Calculated properties

Q: What does r2SCAN give for α-quartz GeO2 (space group P3121) (remark: doubtful: it includes the strain energy of another functional's geometry)?
A: The energy per atom referenced to the P41212 structure is -13.88 meV per atom.

Q: What does RPBE give for α-quartz SiO2 (space group P3221) (remark: doubtful: it includes the strain energy of another functional's geometry)?
A: The energy per atom referenced to the P41212 structure is 16.78 meV per atom.